Simulation summary

(10-10)-oriented trigonal Zr2Ni4ZnAl surface in P-3m1, slab thickness = 3.5 Å by LDA -> electronic density of states near the Fermi level (within about 0.2 eV) 1.001 states/eV per atom
Ti2PtNiAl2 in P-6m2 by LDA -> electronic density of states near the Fermi level (within about 0.2 eV) 0.799 states/eV per atom
(11-20)-oriented rhombohedral La4Te3S surface in R-3m, slab thickness = 8.7 Å by r²SCAN -> electronic density of states near the Fermi level (within about 0.2 eV) 0.710 states/eV per atom
Ca2Ni2Ge, (100)-oriented slab, roughly 9 angstroms thick, using the ordered phase's crystallographic axes, outermost calcium atoms replaced by lithium by GGA-PBEsol -> electronic density of states near the Fermi level (within about 0.2 eV) 0.692 states/eV per atom
ZrTiPd2, (110) film, about 13 Å thick (on the ordered crystal's own axes) by GGA-PBEsol -> electronic density of states near the Fermi level (within about 0.2 eV) 1.046 states/eV per atom
(110)-oriented cubic MgZrPtAg surface in F-43m, slab thickness = 9.3 Å by r2SCAN+SOC -> electronic density of states near the Fermi level (within about 0.2 eV) 0.601 states/eV per atom
PtPd3Ag2, (001) film, about 8 Å thick (on the ordered crystal's own axes) by HSE -> electronic density of states near the Fermi level (within about 0.2 eV) 0.601 states/eV per atom
ScTiCo2 in P4/mmm, (110) surface, 8.4 Å film by LDA -> electronic density of states near the Fermi level (within about 0.2 eV) 0.836 states/eV per atom, largest local magnetic moment (spin contribution) 0.000 Bohr magnetons, spin polarization around the Fermi energy -0.77 %